Simulation summary

At the PBEsol level, Mg4Zn3O7 (#160) shows a ΔHf of -2.2 eV atom⁻¹. At the MS-B86bl level, Mg4Sc3TiRh4Pt4 (#111) (remark: doubtful: it includes the strain energy of another functional's geometry) shows a ΔHf of -0.9 eV atom⁻¹. According to SCAN+rVV10, Ca2CdAsSb (#36) has a ΔHf of -1.0 eV atom⁻¹. According to HSE06, WSb2S (#12) (remark: doubtful: it includes the strain energy of another functional's geometry) has a ΔHf of -0.3 eV atom⁻¹. At the PET-OMAD-S (machine-learned potential) level, Sr2Cu4Ga3Sn (#115) shows a ΔHf of -0.3 eV atom⁻¹. At the HSE06 level, CdSnBi2 (#122) (remark: doubtful: it includes the strain energy of another functional's geometry) shows a ΔHf of 0.0 eV atom⁻¹. At the PBEsol level, BaSr2Ag3O6 (#12) shows a ΔHf of -1.5 eV atom⁻¹. At the HSE06 level, CaAu3Zn3 (P63/m) (remark: doubtful: it includes the strain energy of another functional's geometry) shows a ΔHf of -0.4 eV atom⁻¹. According to rVV10, Li4H16As3PC4O12 (#1) (remark: doubtful: the cell isn't fully relaxed) has a ΔHf of -1.1 eV atom⁻¹. According to SOGGA, Hf4Zr3Ti3Rh2 (#166) has a ΔHf of -0.3 eV atom⁻¹. At the r2SCAN level, K2TaBr4I2 (#139) shows a ΔHf of -1.4 eV atom⁻¹. According to LDA, full-Heusler ScPd2Sn (remark: doubtful: it includes the strain energy of another functional's geometry) has a ΔHf of -0.9 eV atom⁻¹. According to r²SCAN+D3(BJ), Zr2PS2 (#166) has a ΔHf of -1.7 eV atom⁻¹. According to LDA, MgCoGa2 (#14) (remark: doubtful: it includes the strain energy of another functional's geometry) has a ΔHf of -0.3 eV atom⁻¹. At the HSE06 level, ZrRu2Ge2 (#139) shows a ΔHf of -0.6 eV atom⁻¹. At the r2SCAN level, AgAlSiTe4 (I-4) shows a ΔHf of -0.3 eV atom⁻¹. At the rVV10 level, Ti3S4Te2 (#12) shows a ΔHf of -1.2 eV atom⁻¹. According to SevenNet-0 (machine-learned potential), Sc2Ge2O7 (scandium pyrogermanate) (#14) has a ΔHf of -2.6 eV atom⁻¹. According to MACE-MPA-0 (machine-learned potential), PbGaBO4 (#62) has a ΔHf of -2.1 eV atom⁻¹. According to r2SCAN, BaCaZn2Ge2 (#164) (remark: doubtful: it includes the strain energy of another functional's geometry) has a ΔHf of -0.6 eV atom⁻¹. According to PBEsol, ScV4Ru5 (#123) has a ΔHf of -0.3 eV atom⁻¹. At the r2SCAN level, a 2D slab of MoReS3Te (#6) (1 layer) (remark: doubtful: it includes the strain energy of another functional's geometry) shows a ΔHf of -0.5 eV atom⁻¹. At the AM05 level, Ti3VIn2 (#38) (remark: doubtful: it includes the strain energy of another functional's geometry) shows a ΔHf of -0.1 eV atom⁻¹. At the optB88-vdW level, Ag5Al2 (R-3m) (remark: doubtful: it includes the strain energy of another functional's geometry) shows a ΔHf of 0.0 eV atom⁻¹. At the HSE06 level, Sc3CoIn2 (#123) (remark: doubtful: it includes the strain energy of another functional's geometry) shows a ΔHf of -0.6 eV atom⁻¹. According to MACE-MPA-0 (machine-learned potential), YScIrNi (#216) has a ΔHf of -0.7 eV atom⁻¹. At the r²SCAN+SOC level, RuB (ruthenium monoboride) (#194) (remark: doubtful: it includes the strain energy of another functional's geometry) shows a ΔHf of -0.3 eV atom⁻¹. According to MACE-MPA-0 (machine-learned potential), RhPtNi2Ge2 (#99) has a ΔHf of -0.4 eV atom⁻¹. According to mBEEF, LuCuAs2 (P4/nmm) (remark: doubtful: it includes the strain energy of another functional's geometry) has a ΔHf of -0.8 eV atom⁻¹. According to MACE-MPA-0 (machine-learned potential), CrWB8 (#47) has a ΔHf of -0.2 eV atom⁻¹. At the r²SCAN+SOC level, Hf6In5Sb (#65) (remark: doubtful: it includes the strain energy of another functional's geometry) shows a ΔHf of -0.2 eV atom⁻¹. According to r2SCAN, BeHg3Te2S2 (#38) (remark: doubtful) has a ΔHf of -0.2 eV atom⁻¹.